DFT results

Ni-Au-In compound Ni2AuIn2 (space group #156), neutral V(Ni) center (next to 4 Au, 4 In and 3 Ni), 30-atom cell by r²SCAN+rVV10 -> density of states within about 0.4 eV of the Fermi level 0.543 states/eV per atom
Sc6Sb5Te (space group C2/m), (010) surface, 6.2 Å film by hybrid DFT (HSE06) -> calculated band gap 0.00 eV
K2NaCoN6O12 (space group #202), neutral Na(K) center, 44-atom cell by SCAN -> calculated widest gap near the Fermi level 3.018 eV, calculated gap between filled and empty levels 3.018 eV
Mo5S7SeTe2 (space group #8), 2D sheet, 2 layers by SOGGA (remark: doubtful) -> electron affinity 4.15 eV
nickel gold indium antimonide (Ni2AuInSb) (space group #156), (11-20) slab, 8.5 Å film by r²SCAN+rVV10 -> density of states within about 0.2 eV of the Fermi level 0.522 states/eV per atom
Ca-Pt-Al compound CaPtAl (space group #129), (100) slab, 6.3 Å film by DFT (PBEsol) -> work function 3.48 eV
hexagonal BaTiO3 (space group P63/mmc), W substituting for Ti (site 1 of 2), 1 in 6 by vdW-DF-C09 (remark: doubtful: it includes the strain energy of another functional's geometry) -> substitution energy 3.73 eV
LaLu5IrTe2 (space group Amm2) by MACE-MPA-0 (machine-learned potential) (remark: doubtful: the cell and its end members may not have kept one structure) -> energy of mixing from La6IrTe2 and Lu6IrTe2 in the P-62m structure 60.91 meV/atom
Zr-Fe-Al compound Zr2FeAl3 (space group #166), Sc(Zr) center, 1 in 8 by SevenNet-l3i5 (machine-learned potential) -> substitution energy -0.04 eV
yttrium zirconium tantalum nitride (Y3Zr3TaN8) (space group #166), neutral Ta(Zr) center, 30-atom cell, from the pure elements by hybrid DFT (HSE06) (remark: doubtful: it includes the strain energy of another functional's geometry) -> defect formation energy 1.69 eV
Cd4Se3Te (space group #156), neutral Cd(Te) center (site 1 of 2), 48-atom cell, from the pure elements by hybrid DFT (HSE06) (remark: doubtful: it includes the strain energy of another functional's geometry) -> defect formation energy 3.49 eV
Zr2PdZn2 (space group P4/mbm), neutral H interstitial, 30-atom cell, from the pure elements by WC (remark: doubtful: it includes the strain energy of another functional's geometry) -> defect formation energy -0.84 eV
Ag-In-Sn compound Ag12InSn3 (space group #123) by DFT (r2SCAN) -> lattice constant a 4.182 Å, lattice constant c 17.12 Å
titanium tantalum nitride (Ti4TaN4) (space group #87), (100) slab, 6.6 Å film by DFT (PBEsol) -> surface energy 2.55 J/m2
magnesium cobalt gallium carbide (MgCo6GaC2) (space group #225), neutral V(Ga) center, 40-atom cell by HSE12s -> density of states within about 0.4 eV of the Fermi level 0.365 states/eV per atom, spin polarisation near the Fermi level -66.35 %, net spin moment of the cell 43.48 μB, largest spin moment on one atom 1.993 μB
TiCoSi (space group P4/nmm), neutral Co vacancy, 24-atom cell, from the pure elements by mBEEF -> defect formation energy 2.35 eV